Task: estimate the EAM (force field) result for NiCu₃Mo₂Ti₆ (space group I4mm) (remark: doubtful: the cell and its end members may not have kept one structure).
Answer: Ti₃MoCu₂–Ti₃MoNi₂ mixing energy (P4/mmm endmembers as reference) 0.396 meV/atom

Task: estimate the r2SCAN meta-GGA result for AuSnSb (space group P3m1) (at 3 GPa).
Answer: volume change -4.040 %